Task: estimate the rVV10 result for C14H20CuF12N2O2 (#13).
Answer: highest spin magnetic moment among all atomic sites 0.556 μ_B